Computed values

compound & space group & method & result \\
\hline
Zr$_{2}$Pd$_{3}$Al & P6$_{3}$/mmc & r²SCAN & quadrupole coupling size (Pd) 67.2 MHz; highest NQR line (Pd) 18.8 MHz; field gradient Vzz (Al) -0.74 ×10²¹ V/m²; field gradient's asymmetry (Al) 0.00; quadrupole coupling size (Al) 2.63 MHz; highest NQR line (Al) 0.788 MHz \\
Li2RbS4Sb & I-42m & r2SCAN+rVV10 & quadrupole coupling size (Li) 0.151 MHz; highest NQR line (Li) 0.076 MHz; field gradient Vzz (Sb) -1.48 ×10²¹ V/m²; field gradient's asymmetry (Sb) 0.00; quadrupole coupling size (Sb) 19.4 MHz; highest NQR line (Sb) 5.83 MHz \\